Computed values

## CsSeO2F in Pnma, no. 62
DFT-r2SCAN results
density ρ: 4.29 g/cc
cohesive energy Ec: 3.63 eV per atom

## Mn3Co6Ge2P in Cmcm, no. 63
DFT-r2SCAN results
density ρ: 8.38 g/cc
energy above the lowest-energy combination of other phases: 82 meV atom⁻¹
cohesive energy Ec: 4.36 eV per atom
density of states at the Fermi energy: 0.26 per eV per atom

## GeSi2N4 in Cc, no. 9
DFT-r2SCAN results
density ρ: 3.97 g/cc
energy above the lowest-energy combination of other phases: 4 meV atom⁻¹
cohesive energy Ec: 5.53 eV per atom

## AgAlTi2O6 in C2/m, no. 12
DFT-r2SCAN results
density ρ: 4.96 g/cc
energy above the lowest-energy combination of other phases: 48 meV atom⁻¹
cohesive energy Ec: 6.11 eV per atom